First-principles data

| Compound | Theory | Remark | Clamped-ion relative permittivity of the film in the thickness direction |
|---|---|---|---|
| tetragonal LaOF(001)/hexagonal WC(101̄0) interface | r2SCAN+rVV10 | this method missed its lab check | 3.15 |
| cubic La₂O₃(110)/α-W(110) interface | r2SCAN+rVV10 | carriers leaked into the film; this method missed its lab check | 4.07 |